DFT results

* C5H6N3Br (space group No. 2): r2SCAN+rVV10 hole effective mass along a direction 16° from [01−1] 5.2 mₑ, hole mass 11° off the a-axis 16 mₑ, hole effective mass along a direction 13° from [1−1−1] 21 mₑ
* KAg2CeCl8 (space group No. 2): r2SCAN+rVV10 hole effective mass along a 0.58 mₑ, hole effective mass along a direction 18° from [011] 23 mₑ
* C5H4CuN3O (space group No. 62): r2SCAN+rVV10 hole effective mass along b 4.1 mₑ, hole effective mass along a 10 mₑ, hole effective mass along c 40 mₑ
* CuInZrSe3 (space group No. 11): r²SCAN hole effective mass along a direction 17° from [101] 0.34 mₑ, hole effective mass along a direction 13° from [10−1] 0.45 mₑ, hole effective mass along b 0.67 mₑ
* Eu(OH)2Cl (space group No. 11): r²SCAN hole effective mass along b 1.9 mₑ, hole effective mass along a direction 2° from [101] 2.3 mₑ, hole effective mass along a direction 4° from [10−1] 6.4 mₑ
* SrHgTc2O8 (space group No. 164): r2SCAN+rVV10 hole effective mass in the ab plane 2.8 mₑ, hole effective mass along c 4.7 mₑ
* CdPdTeO6 (space group P-31c): r²SCAN hole effective mass in the ab plane 4.6 mₑ, hole effective mass along c 2.4 mₑ
* grumiplucite (Bi2HgS4): r2SCAN+rVV10 hole effective mass along a 0.41 mₑ, hole effective mass along b 0.43 mₑ, hole effective mass perpendicular to the ab plane 3.7 mₑ
* V3BrCl7 (space group No. 8): r2SCAN+U+rVV10 hole effective mass along b 7.2 mₑ, hole mass 3° off the a-axis 9.2 mₑ
* Cs2BaNpSe4 (space group No. 10): r2SCAN+rVV10 hole effective mass along a 0.85 mₑ, hole effective mass along b 1.6 mₑ, hole effective mass perpendicular to the ab plane 2.7 mₑ
* Fe2RhCl8 (space group No. 8): r2SCAN+U+rVV10 hole effective mass at 6° from the normal to the ab plane 4.3 mₑ, hole mass 6° off the a-axis 47 mₑ
* Ca4NF5 (space group No. 71): r²SCAN hole effective mass along a 1.2 mₑ, hole effective mass along b 12 mₑ
* PSeS3 (space group P21/c): r2SCAN+rVV10 hole mass 2° off the a-axis 1.1 mₑ, hole effective mass at 2° from the normal to the ab plane 2.6 mₑ, hole effective mass along b 2.9 mₑ
* C20H14SSe (space group No. 2): r2SCAN+rVV10 m*_h (∥ [101]) 3.2 mₑ, hole effective mass at 14° from the normal to the ac plane 17 mₑ
* C4H6ClLiO6 (space group No. 2): r2SCAN+rVV10 hole mass 17° off the a-axis 22 mₑ, hole effective mass along a direction 11° from [1−1−1] 36 mₑ
* Ca(NH3)2Br2 (space group No. 12): r2SCAN+rVV10 hole effective mass along a direction 30° from [101] 1.4 mₑ, hole effective mass along b 2.9 mₑ, hole effective mass along a direction 11° from [10−1] 3.8 mₑ